The (11-20) surface of Ga2AlP2Sb (P3m1) (4.1 Å film) was studied in PBE, where its surface formation energy equals 0.41 J/m². The (100) surface of LaCuOSe (P4/nmm) (4.1 Å film) was studied in PBE+D3, where its VBM depth below vacuum equals 4.06 eV.